{"compound": "non-crystalline InGaZnO4", "system": "Ga atom (bonded to 4 O; 3.35 Å from the defect) at an O vacancy (charge +2; the missing O was bonded to 1 Ga and 2 Zn; nearest metals Zn at 2.3 Å, Zn at 3.0 Å, Ga at 3.4 Å, Zn at 3.5 Å and Ga at 3.6 Å)", "method": "DFT (r2SCAN)", "remark": "not checked against measurements; a learned potential made the glass; includes a lasting rearrangement of the glass; without the cell's charged background, about 0.2 eV higher per unit of positive charge; with the core hole its sign may differ", "Ga 1s binding energy shift in the initial-state approximation, relative to the Ga mean in the pristine film [eV]": -0.21, "initial-state Ga 1s core-level binding energy shift relative to the same atom in the defect-free structure [eV]": -0.07}